DFT (r2SCAN) gives a Sb-for-As substitution in CuCo$_{2}$As$_{2}$O$_{8}$ (P-1) (1/8 substitution) (remark: doubtful) a calculated largest gap near E$_{F}$ of 0.780 eV and a calculated occupied-unoccupied gap of 0.308 eV.
PBE0-1/3 predicts that a neutral Sc vacancy (11-fold site) in Sc$_{4}$N$_{2}$Se$_{3}$ (C2/m) (27-site supercell) (remark: doubtful: the moment doesn't fit the electron count, so bands are partly filled on this k-mesh) has a calculated largest gap near E$_{F}$ of 1.343 eV, a calculated occupied-unoccupied gap of 0.000 eV, a net spin magnetic moment per cell of 1.75 Bohr magnetons and a highest spin moment of any atom of 0.709 Bohr magnetons.
HSE06+D3(BJ) gives Te substituting for S in GeS2 (P42/nmc) (1 in 16) a calculated largest gap near E$_{F}$ of 1.325 eV and a calculated occupied-unoccupied gap of 1.325 eV. As measured, undoped GeS2 (amorphous) has an optical gap of 3.2 eV (298 K, approximate).
hybrid DFT (HSE06) predicts that Be2CuGaTe4 (I-42m) has a calculated largest gap near E$_{F}$ of 1.657 eV and a calculated occupied-unoccupied gap of 1.657 eV.